Simulation summary

* yttrium platinum bismuthide in F$\bar{4}$3m: DFT (PBEsol) volume 24.5 Å³ per atom
* B2 O5 Pb2 in P2$_{1}$/c: r2SCAN+rVV10 change of the mean refractive index with pressure 16.18 10⁻³ per GPa, largest stress-optic coefficient 21.41 per TPa, largest acousto-optic figure of merit for longitudinal sound 22.64 10⁻¹⁵ s³/kg, largest Brillouin figure n⁷p²/ρv 382 10⁻⁹ m² s/kg